Computed values

A thin (10-10)-oriented layer of Zr₂HfC₃ (about 11 Å thick ({211} on the underlying cubic axes), with Ge for the outermost C) was studied in v2-sregTM, where its electronic DOS in a window of about ±0.2 eV centered on the Fermi energy equals 0.264 states/eV per atom.

Within HSE06+D3(BJ), a free-standing 2D crystal of monoclinic Ta₇Se₁₂ (No. 12) (1 layer) is found to have an electronic DOS in a window of about ±0.2 eV centered on the Fermi energy of 0.344 states/eV per atom.

Within r²SCAN, a hexagonal InNi₃Mg₂(11-20) slab (No. 194) (7.6 Å film) is found to have an electronic DOS in a window of about ±0.2 eV centered on the Fermi energy of 0.620 states/eV per atom.

orthorhombic TiRb₂F₅ (No. 71) was studied in GGA-PBEsol, where its electronic DOS in a window of about ±0.2 eV centered on the Fermi energy equals 0.340 states/eV per atom, its spin polarisation near the Fermi level equals 100 % and its maximum atom-resolved spin moment equals 0.760 Bohr magnetons.

an orthorhombic Al₂ZnAu₂(100) slab (No. 59) (10.7 Å film) was studied in optB88-vdW, where its electronic DOS in a window of about ±0.2 eV centered on the Fermi energy equals 0.300 states/eV per atom.

Within mBEEF, a tetragonal La₂Sb(101) slab (No. 129) (16.4 Å film) is found to have an electronic DOS in a window of about ±0.2 eV centered on the Fermi energy of 1.181 states/eV per atom.

Within GGA-PBEsol, Ba2NiZn (R3m) is found to have an electronic DOS in a window of about ±0.2 eV centered on the Fermi energy of 0.769 states/eV per atom, a Fermi velocity averaged over the Fermi surface of 3.163 10⁵ m/s, an arithmetic mean of the Voigt and Reuss shear moduli of 6.88 GPa, an E_Hill of 18.33 GPa, a single-crystal elastic constant C11 of 40.51 GPa and a single-crystal elastic constant C12 of 21.53 GPa.

Ir5Pt (Cmmm) was studied in rev-vdW-DF2, where its electronic DOS in a window of about ±0.2 eV centered on the Fermi energy equals 1.010 states/eV per atom.

Within r²SCAN, a tetragonal Mo₅Ta₄Ti(110) slab (No. 123) (9.0 Å film) is found to have an electronic DOS in a window of about ±0.2 eV centered on the Fermi energy of 0.888 states/eV per atom.

Within GGA-PBEsol, the (100) surface of CoPtNi2 (I-4m2) (7.2 Å film) is found to have an electronic DOS in a window of about ±0.2 eV centered on the Fermi energy of 1.484 states/eV per atom, a spin polarisation near the Fermi level of -69.41 % and a maximum atom-resolved spin moment of 1.992 Bohr magnetons.

Within PBEsol+SOC, a thin (0001)-oriented layer of aluminum (about 14 Å thick) (remark: doubtful) is found to have an electronic DOS in a window of about ±0.2 eV centered on the Fermi energy of 0.431 states/eV per atom.

Within r²SCAN+SOC, a monoclinic Al₂Pd₈Sb(110) slab (No. 12) (11.6 Å film) is found to have an electronic DOS in a window of about ±0.2 eV centered on the Fermi energy of 0.382 states/eV per atom.

Within SG4, a thin (110)-oriented layer of AlGaCo₂ (about 8 Å thick) is found to have an electronic DOS in a window of about ±0.2 eV centered on the Fermi energy of 0.779 states/eV per atom.

A free-standing 2D crystal of rhombohedral titanium diselenide (No. 166) (2 layers) was studied in HSE06+D3(BJ), where its electronic DOS in a window of about ±0.2 eV centered on the Fermi energy equals 0.116 states/eV per atom.

rhombohedral NbZnF₆ (No. 148) was studied in MVS, where its electronic DOS in a window of about ±0.2 eV centered on the Fermi energy equals 1.650 states/eV per atom.

Within HSE, the (100) surface of MgPtIn (I4mm) (12.1 Å film) is found to have an electronic DOS in a window of about ±0.2 eV centered on the Fermi energy of 0.223 states/eV per atom.